β-Si₃N₄(0001) surface with 6.0 NH₂ and 6.0 NH groups per nm², surface N atom (bonded to 2 H and Si, and to In of the adsorbate; donating an H bond to N; level with the adsorbate-free surface's top heavy atom; one of 2 alike) beside the adsorbed product of the step N-InMe2* + NH3 → N-InMe(NH2)* + CH4 (earlier: InMe3 binds at N-H and loses Me as CH4), coverage 0.67 × 10¹⁴ cm⁻²
functional: PBEsol ΔSCF on r²SCAN+rVV10 geometries
remark: its lab check passed, but had no case like this; the product may have lower forms
N 1s core-electron binding energy (CEBE) from the adsorbate-free substrate's vacuum level on a scale anchored to one measured line: 402.70 eV
N 1s BE shift from the substrate signal: 2.15 eV